First-principles data

HSE06 predicts that GeCPH₆Cl₃ (P1, #1) has a calculated least direct gap of 4.05 eV and a calculated band gap with spin-orbit coupling of 3.95 eV.

HSE06 gives Ba₂SeCl₂ (P3̄m1, #164) a calculated least direct gap of 4.35 eV, a calculated band gap with spin-orbit coupling of 4.16 eV and a calculated least direct gap with spin-orbit coupling of 4.28 eV.